a collision-limit estimate on r²SCAN-D4//PBE0-D3(BJ) gives the gas-phase reaction Mo(PF3)6 → Mo(PF3)5 + PF3 (remark: not checked against measurements) an upper bound on log10(k∞/s⁻¹) at 200 °C of 0.8. rev-vdW-DF2 gives the reaction SiF4* → SiF3* + F* on Ru/Si-terminated CsCl-type RuSi(110) precovered with 3.1 Cl per nm² (0.97 nm² cell) (remark: not checked against measurements) a reaction energy relative to isolated adsorbed species, without coadsorbate interactions of -0.40 eV. optB88-vdW//rev-vdW-DF2 gives RhCl(CO)2* + O* → RhCl(CO)* + CO2* on Rh(111) (9.9 O/nm² precoverage) (surface cell area 1.01 nm²) (remark: the same calculation in rev-vdW-DF2 missed its lab check on clean surfaces' barriers; the layer rearranges into a higher form than its reference, and a lower one may exist; the search may have missed a lower arrangement of the layer; the barrier may be too low, as DFT didn't follow the whole path; DFT didn't follow the whole path) a barrier height from the separately adsorbed reactants of 1.32 eV. PBEsol on HSE06 geometries gives a defect pair of Hf-site Nb and a H interstitial in monoclinic hafnium dioxide (charge +1, spin 1/2, about C1 symmetry, nucleus: Nb with 7 O at 2.05 to 2.20 Å and 1 H at 2.33 Å, part of the defect and with the most spin) (remark: not checked against measurements) a ⁹³Nb quadrupole coupling constant e²Qq/h of -72.6 MHz. HSE06 on r²SCAN+rVV10 geometries gives La-doped monoclinic HfO2 (P21/c) with La on 6.25% of cation sites and charge-compensating vacancies on 1.56% of O sites (epitaxially strained to the (111) plane of the polar phase at +2% biaxial strain, in its own lowest-energy orientation, single Hf30La2O63 SQS) (remark: not checked against measurements) a highest occupied level relative to that of the polar Pca2_1 film, aligned at the anions of -0.06 eV and a ΔE_CBM vs polar Pca21 film (anion alignment) of 0.01 eV. r²SCAN+rVV10 on rescaled rev-vdW-DF2 geometries gives a single Rh_Mo defect on a site 0.7 Å under the stepped (321) surface of Mo (remark: the same calculation in rev-vdW-DF2 missed its lab check on pure metals) an E_sub (Rh replacing Mo, solid Rh and Mo as references) of -0.25 eV and a ΔE_seg (this site minus the equivalent site at 4.0 Å depth) of -0.78 eV. r²SCAN + Landauer transport predicts that the C54 TiSi2 (131) twin boundary with Ru substituting for Si (coverage of 1.37 solute atoms per nm², with c the longest axis and a the shortest) (remark: this method missed its lab check on pure metals' clean boundaries; may not be converged) has a ΔγGB (specific resistance change from the clean GB) of 0.1 fΩ m², an area-normalized resistance of 2.04 fΩ m², an average reflection probability R of 56.0 % and a Landauer conductance divided by cross-sectional area of 0.2745 ×10¹⁵ S/m². r²SCAN+rVV10 on r²SCAN geometries predicts that interstitial Ir in amorphous SrTiO3 (mean of per-cell minimum-energy sites) (remark: not checked against measurements; a learned potential made the glass) has a (+3/+2) CTL above the VBM of 1.49 eV, a (+2/+1) CTL above the VBM of 1.61 eV and a (+1/-1) CTL above the VBM of 2.53 eV. harmonic transition-state theory on rev-vdW-DF2 predicts that the dissociation of adsorbed CH3CH(CH3)OH into adsorbed CH3CH(CH3)O and H on Cl-precovered Ru(0001) (5.9 Cl atoms per nm²) (surface cell area 1.02 nm²) (remark: this method missed its lab check on clean surfaces' barriers; may be too fast, as any rise to the separated fragments isn't counted) has a log10(kf/s⁻¹) at 200 °C of 4.3, a log10(kf/s⁻¹) at 300 °C of 5.8 and a log10(kf/s⁻¹) at 400 °C of 6.9. RPBE on r²SCAN+rVV10 geometries gives single Hf atom on Se-deficient freestanding monolayer GaSe, one Se atom removed from the top surface (remark: the same calculation in r2SCAN+rVV10 missed its lab check; a lower state that displaces an atom of the sheet isn't counted) a binding energy at the most stable site, relative to the free atom (positive = bound) of 3.93 eV and an energy of the lowest-energy site referenced to the adatom on the pristine sheet of -3.46 eV. PBEsol ΔSCF on r²SCAN geometries gives a defect pair of Sb-site Si and a Sb vacancy defect in gallium(III) antimonide (charge 0, atom: Sb with 4 Ga at 2.61 to 2.68 Å, 4.4 Å from the defect) (remark: such values missed their lab check, which had only other elements; one k-point can split like atoms by about 0.3 eV) a ΔBE(Sb 3d) vs. defect-free bulk of 0.09 eV. r²SCAN+rVV10 predicts that the band of the Si-N stretch of NH2 bonded to Si (mixed with the motion of the slab's own bonds; 6 modes per cell) at the reacting site after the step N-H* + MoF6 → N-MoF5* + HF on β-Si3N4(0001) with 6.0 NH2 and 6.0 NH per nm² (1.5 nm² cell) (remark: not checked against measurements; other bonds also changed, which the equation doesn't show; the product may have lower forms) has an integrated IR absorption intensity per cell, polarised along the surface normal of 72 km/mol.